Calculated properties

Task: estimate the DFT (PBEsol) result for LaLuAl$_{2}$O$_{6}$ (space group I-42m, No. 121).
Answer: reciprocal of the direction-averaged inverse hole effective mass 1.047 mₑ

Q: What does DFT (PBEsol) give for SiO$_{2}$ (space group P6$_{2}$22, No. 180) ((10-10) plane strained biaxially by +1.5%) (remark: doubtful)?
A: The reciprocal of the direction-averaged inverse hole effective mass is 2.937 mₑ.

Task: estimate the rVV10 result for Ba$_{2}$BiNbO$_{6}$ (space group Pmm2, No. 25) (remark: doubtful).
Answer: reciprocal of the direction-averaged inverse hole effective mass 1.080 mₑ

Q: What does r2SCAN+D3(BJ) give for In$_{4}$Ga$_{4}$S$_{3}$Se$_{5}$ (space group P3m1, No. 156) (applied [1-100]–[0001] shear of +4.5%) (remark: doubtful)?
A: The reciprocal of the direction-averaged inverse hole effective mass is 0.324 mₑ.

Task: estimate the r2SCAN meta-GGA result for rhombohedral KNbO3 (space group R3m) (+1% uniaxial strain along [11-20], other dimensions held) (remark: doubtful).
Answer: reciprocal of the direction-averaged inverse hole effective mass 1.652 mₑ

Task: estimate the AM05 result for BaAg$_{2}$ZrTe$_{4}$ (space group Cmm2, No. 35) (+0.5% [010] uniaxial strain).
Answer: reciprocal of the direction-averaged inverse hole effective mass 0.575 mₑ

Task: estimate the DFT (PBEsol) result for Ca$_{5}$OSe$_{4}$ (space group I4/mmm, No. 139).
Answer: reciprocal of the direction-averaged inverse hole effective mass 0.420 mₑ

Q: What does PBE+D3(BJ) give for CdSn$_{2}$ZnO$_{4}$ (space group P4mm, No. 99) (pressure: 3 GPa) (remark: doubtful: the gap is so narrow that the bands may be inverted)?
A: The reciprocal of the direction-averaged inverse hole effective mass is 1.128 mₑ.

Q: What does DFT (PBEsol) give for Pb2SnTiO6 (space group P4mm)?
A: The reciprocal of the direction-averaged inverse hole effective mass is 0.617 mₑ.

Task: estimate the DFT-LDA result for WMoS4 (space group R3m) (+3% biaxial strain in the (0001) plane, other dimensions held).
Answer: reciprocal of the direction-averaged inverse hole effective mass 0.586 mₑ

Q: What does DFT (PBE) give for Zn$_{4}$SeTe$_{3}$ (space group I-42m, No. 121)?
A: The reciprocal of the direction-averaged inverse hole effective mass is 0.195 mₑ.

Task: estimate the r2SCAN meta-GGA result for BaSnHf$_{2}$O$_{6}$ (space group Pmm2, No. 25) ((001) biaxial strain, ε$_{∥}$ = +1.6%, ε$_{⊥}$ = 0) (remark: doubtful).
Answer: reciprocal of the direction-averaged inverse hole effective mass 2.216 mₑ

Q: What does rSCAN give for a sheet of BiAs3Se3Te3?
A: The reciprocal of the direction-averaged inverse hole effective mass is 0.365 mₑ.

Task: estimate the DFT (PBE) result for Al2PAs (space group R3m).
Answer: reciprocal of the direction-averaged inverse hole effective mass 0.282 mₑ

Task: estimate the DFT (PBEsol) result for Hf$_{3}$ZrO$_{8}$ (space group P-4m2, No. 115) ((100) plane strained biaxially by +0.75%) (remark: doubtful).
Answer: reciprocal of the direction-averaged inverse hole effective mass 1.181 mₑ

Task: estimate the DFT (PBE) result for γ-Si3N4 (space group Fd-3m) (at 4 GPa) (remark: doubtful).
Answer: reciprocal of the direction-averaged inverse hole effective mass 0.770 mₑ

Q: What does AM05 give for HfGeSi$_{2}$O$_{8}$ (space group Cmm2, No. 35)?
A: The reciprocal of the direction-averaged inverse hole effective mass is 1.741 mₑ.

Task: estimate the DFT (PBE) result for Al3Sb2Bi (space group I-4m2).
Answer: reciprocal of the direction-averaged inverse hole effective mass 0.096 mₑ, G$_{H}$ 26.79 GPa, Hill-averaged Young's modulus 67.26 GPa, C$_{11}$ 86.76 GPa and C$_{12}$ 17.78 GPa

Task: estimate the r2SCAN meta-GGA result for an isolated sheet of Hf$_{3}$S$_{5}$Se.
Answer: reciprocal of the direction-averaged inverse hole effective mass 0.264 mₑ

Q: What does DFT (PBE) give for SnMgGe$_{2}$N$_{4}$ (space group Cm, No. 8) ((001) plane strained biaxially by -1.2%)?
A: The reciprocal of the direction-averaged inverse hole effective mass is 0.780 mₑ.

Q: What does optB88-vdW give for Ga$_{2}$AlN$_{3}$ (space group Immm, No. 71) (-1% [001] uniaxial strain)?
A: The reciprocal of the direction-averaged inverse hole effective mass is 0.575 mₑ.

Q: What does WC give for Ca3WO6 (space group R-3) (remark: doubtful)?
A: The reciprocal of the direction-averaged inverse hole effective mass is 3.876 mₑ.

Task: estimate the r2SCAN meta-GGA result for ZrSi5N8 (space group I-4) (remark: doubtful).
Answer: reciprocal of the direction-averaged inverse hole effective mass 2.044 mₑ

Task: estimate the r2SCAN meta-GGA result for tetragonal Sr$_{2}$NiMoO$_{6}$ (remark: doubtful).
Answer: reciprocal of the direction-averaged inverse hole effective mass 0.711 mₑ

Q: What does r2SCAN+D4 give for RbKCa$_{2}$F$_{6}$ (space group Fm-3m, No. 225) (+1% [001] uniaxial strain) (remark: doubtful)?
A: The reciprocal of the direction-averaged inverse hole effective mass is 3.727 mₑ.

Task: estimate the r2SCAN meta-GGA result for Tl$_{2}$As$_{2}$SnS$_{6}$ (space group P-3, No. 147) ((0001) biaxial strain, ε$_{∥}$ = +2.4%, ε$_{⊥}$ = 0) (remark: doubtful).
Answer: reciprocal of the direction-averaged inverse hole effective mass 1.646 mₑ

Task: estimate the DFT (PBE) result for CaCdAsBr (space group Pmm2) (at 1 GPa) (remark: doubtful).
Answer: reciprocal of the direction-averaged inverse hole effective mass 1.895 mₑ

Task: estimate the PW91 result for GeHfO3 (space group Amm2).
Answer: reciprocal of the direction-averaged inverse hole effective mass 0.853 mₑ

Q: What does DFT-LDA give for NaCuNb$_{2}$O$_{6}$ (space group R3, No. 146) (remark: doubtful)?
A: The reciprocal of the direction-averaged inverse hole effective mass is 3.772 mₑ.

Task: estimate the mBJ result for Cd4ZnSe5 (space group I-4m2) (+1.6% uniaxial strain along [001]).
Answer: reciprocal of the direction-averaged inverse hole effective mass 0.412 mₑ

Task: estimate the revTPSS result for MgZn$_{2}$S$_{2}$Se (space group P3m1, No. 156).
Answer: reciprocal of the direction-averaged inverse hole effective mass 0.366 mₑ

Task: estimate the PBE+D3(BJ) result for InGaS2 (space group P63mc) (+1.5% biaxial strain in the (0001) plane).
Answer: reciprocal of the direction-averaged inverse hole effective mass 0.266 mₑ, strain energy per atom 3.219 meV atom⁻¹ and mean in-plane stress σ$_{∥}$ (positive = tensile) 1.504 GPa